ZnAlPSe in R3m was studied in perturbation theory (r2SCAN), where its high-frequency dielectric constant used as input to AMSET equals 6.8.
Within perturbation theory (r2SCAN), tetragonal Al$_4$Sb$_2$SnTe in No. 121 is found to have a high-frequency dielectric constant used as input to AMSET of 10.8.
Sb1 Si1 Te3 in R-3 (temperature: 300, bands: hse06, carriers: electrons, doping: 19) was studied in perturbation theory (r2SCAN), where its high-frequency dielectric constant used as input to AMSET equals 15.6.
LiHgI3 in Cmc21 was studied in perturbation theory (r2SCAN), where its high-frequency dielectric constant used as input to AMSET equals 4.7.
hexagonal CaIn$_2$P$_2$ in No. 194 (temperature: 600, bands: hse06, carriers: holes, doping: 19) was studied in perturbation theory (r2SCAN), where its high-frequency dielectric constant used as input to AMSET equals 10.1.
Within perturbation theory (r2SCAN), orthorhombic N$_3$VZn$_2$ in No. 36 is found to have a high-frequency dielectric constant used as input to AMSET of 8.1.
Within perturbation theory (r2SCAN), rhombohedral GeMg$_4$Si in No. 166 (temperature: 300, bands: hse06, carriers: holes, doping: 19) is found to have a high-frequency dielectric constant used as input to AMSET of 12.8.
Within perturbation theory (r2SCAN), defect chalcopyrite CdGa$_2$S$_4$ is found to have a high-frequency dielectric constant used as input to AMSET of 5.4.